DFT results

Crystal; Space group; Case; Functional; Remark; Result
ordered Ga0.875Al0.125As; Cm; -; PBE+D3(BJ); doubtful: the gap is so narrow that the bands may be inverted; mean electron mass 0.02 electron masses
BaSrHfSnO6; Pmmm; [010] axis strained uniaxially by -1.6%; PET-OMAD-S (machine-learned potential); -; volume 13.7 Å³ per atom